{"formula": "fluorite-type PtAl2", "sg": "Fm-3m", "case": "r2SCAN structure", "xc": "r²SCAN", "ρλ at constant λ [×10⁻¹⁶ Ω m²]": 8.19}
{"formula": "Mg", "sg": "I4/mmm", "xc": "r2SCAN with spin–orbit coupling", "remark": "not checked against measurements; the lattice has imaginary phonons at 295 K in one or more functionals", "ρ₀λ product along a (constant mean free path approximation) [×10⁻¹⁶ Ω m²]": 8.20, "(ρ₀λ)_c, constant mean free path [×10⁻¹⁶ Ω m²]": 8.16, "direction-averaged ρ₀λ product (constant mean free path approximation) [×10⁻¹⁶ Ω m²]": 8.19}
{"formula": "hcp Pb", "sg": "P63/mmc", "xc": "LAK", "remark": "not checked against measurements; the lattice has imaginary phonons at 295 K in one or more functionals", "ρ₀λ product along a (constant mean free path approximation) [×10⁻¹⁶ Ω m²]": 9.10, "(ρ₀λ)_c, constant mean free path [×10⁻¹⁶ Ω m²]": 7.91, "direction-averaged ρ₀λ product (constant mean free path approximation) [×10⁻¹⁶ Ω m²]": 8.66}
{"formula": "LiMg2Tl", "sg": "Fm-3m", "case": "r2SCAN structure", "xc": "PBEsol", "remark": "the lattice has imaginary phonons at 295 K in one or more functionals", "ρλ at constant λ [×10⁻¹⁶ Ω m²]": 19.3}
{"formula": "Pd3Pb2Se2", "sg": "R-3m", "case": "r2SCAN structure", "xc": "LAK", "ρ₀λ product along a (constant mean free path approximation) [×10⁻¹⁶ Ω m²]": 48.2, "(ρ₀λ)_c, constant mean free path [×10⁻¹⁶ Ω m²]": 42.9, "ρλ (constant λ, from direction-averaged σ) [×10⁻¹⁶ Ω m²]": 46.3}
{"formula": "La7Pt3", "sg": "P63mc", "case": "r2SCAN structure", "xc": "HSE06", "ρ₀λ product along a (constant mean free path approximation) [×10⁻¹⁶ Ω m²]": 39.5, "(ρ₀λ)_c, constant mean free path [×10⁻¹⁶ Ω m²]": 27.5, "ρλ (constant λ, from direction-averaged σ) [×10⁻¹⁶ Ω m²]": 34.5}
{"formula": "Hg3NbF6", "sg": "P-31m", "case": "r2SCAN structure", "xc": "r2SCAN with spin–orbit coupling", "remark": "without dispersion, so weakly bound layers or chains may lie too far apart", "ρ₀λ product along a (constant mean free path approximation) [×10⁻¹⁶ Ω m²]": 16.5, "(ρ₀λ)_c, constant mean free path [×10⁻¹⁶ Ω m²]": 91000, "ρλ (constant λ, from direction-averaged σ) [×10⁻¹⁶ Ω m²]": 24.7}
{"formula": "LiPtGa2", "sg": "Fm-3m", "xc": "r²SCAN", "remark": "not checked against measurements", "ρλ at constant λ [×10⁻¹⁶ Ω m²]": 11.0}
{"formula": "ScRuP", "sg": "P-62m", "case": "r2SCAN structure", "xc": "PBEsol", "ρ₀λ product along a (constant mean free path approximation) [×10⁻¹⁶ Ω m²]": 86.7, "(ρ₀λ)_c, constant mean free path [×10⁻¹⁶ Ω m²]": 6.33, "ρλ (constant λ, from direction-averaged σ) [×10⁻¹⁶ Ω m²]": 16.6}
{"formula": "BiRe2O6", "sg": "C2/c", "case": "r2SCAN structure, axes b < c < a", "xc": "LAK", "ρλ (constant λ, from direction-averaged σ) [×10⁻¹⁶ Ω m²]": 30.3}
{"formula": "φ-AgIn2", "sg": "I4/mcm", "xc": "LAK", "remark": "not checked against measurements", "ρ₀λ product along a (constant mean free path approximation) [×10⁻¹⁶ Ω m²]": 9.62, "(ρ₀λ)_c, constant mean free path [×10⁻¹⁶ Ω m²]": 9.35, "direction-averaged ρ₀λ product (constant mean free path approximation) [×10⁻¹⁶ Ω m²]": 9.53}
{"formula": "KAu4Sn2", "sg": "I-4c2", "case": "r2SCAN structure", "xc": "r2SCAN with spin–orbit coupling", "ρ₀λ product along a (constant mean free path approximation) [×10⁻¹⁶ Ω m²]": 23.4, "(ρ₀λ)_c, constant mean free path [×10⁻¹⁶ Ω m²]": 13.9, "ρλ (constant λ, from direction-averaged σ) [×10⁻¹⁶ Ω m²]": 19.1}